DFT results

| Formula | Space group | Case | Theory | Remark | Result |
|---|---|---|---|---|---|
| calcium aluminum sulfide CaAl4S7 | Pmn2_1, #31 | S-site F, 4b site (0.12, 0.31, 0.31), under growth conditions most favorable to the defect | r2SCAN with HSE06 band edges | - | charge-state +1 formation energy (EF at the VB maximum) -1.63 eV; charge-state 0 formation energy (EF at the VB maximum) 1.99 eV; charge-state -1 formation energy (EF at the VB maximum) 4.21 eV |
| intermetallic TaSn2 | Fddd, #70 | (010) face, Sn-terminated, with Ta2Sn2 beneath | DFT-r2SCAN | - | direction-averaged surface stress (tensile positive) 1.0 N/m |
| YAl7N8 | Cm | Mg on Y's site | r2SCAN with HSE06 band edges | further charges may be stable; Its formation energy is below zero at every Fermi level, so either the crystal takes up this defect in bulk, or a competing phase that would limit it isn't listed | spectral width of the emission at T = 300 K (e⁻ capture, initial q = 0) 0.56 eV |
| molybdenum nitride MoN | Pnma, #62 | (100) face, N-terminated, with 2 Mo beneath | DFT-r2SCAN | - | direction-averaged surface stress (tensile positive) 1.7 N/m |
| pyrophyllite dehydroxylate (Al2O11Si4) | - | (001) face, terminated by 2 O, with O beneath | r2SCAN+rVV10 | - | cleavage energy 15.2 meV/Å^2; direction-averaged surface stress (tensile positive) -0.2 N/m |
| rock-salt BaO | - | V(O) migration, ion charge: -2, path: the easiest | r2SCAN on a learned potential's paths | - | activation barrier for hopping 0.81 eV |
| GeSeS | P21/c | Se on S's site | r2SCAN+rVV10 with HSE06 band edges | - | spectral width of the emission at T = 300 K (e⁻ capture, initial q = +1) 0.38 eV |
| CoCl2·H2O | Pna2_1, #33 | (010) face, Cl-terminated, with Cl and Co beneath, from the bulk band edges | DFT-HSE06 | - | E_vac − E_CBM 4.16 eV |
| β-N4Si3 | - | Hf-Si pair (Hf(Si)–Si(N)) | PBE0 | - | pairing energy for Hf(Si)^{0} + Si(N)^{+} → (Hf(Si)–Si(N))^{+} (energy cost of separating the pair) -0.05 eV; pairing energy for Hf(Si)^{0} + Si(N)^{0} → (Hf(Si)–Si(N))^{0} (energy cost of separating the pair) 0.48 eV; pairing energy for Hf(Si)^{0} + Si(N)^{-} → (Hf(Si)–Si(N))^{-} (energy cost of separating the pair) -0.11 eV; pairing energy for Hf(Si)^{-} + Si(N)^{-} → (Hf(Si)–Si(N))^{2-} (energy cost of separating the pair) -0.03 eV |
| Co2Si-type GeSr2 | - | (001) face, Sr-terminated, with Ge beneath | DFT-r2SCAN | - | energy of the lowest unoccupied surface state below the CBM 0.41 eV; direction-averaged surface stress (tensile positive) 0.1 N/m |
| yavapaiite-type BaGeO8P2 | - | Ge-site Al | r2SCAN with HSE06 band edges | further charges may be stable | spectral width of the emission at T = 300 K (e⁻ capture, initial q = 0) 0.94 eV |
| Zn0.1Cd0.9Te | P6_3mc, #186 | statistically disordered mixed crystal | r2SCAN+rVV10 | - | average volume per atom 33.9 A^3/atom |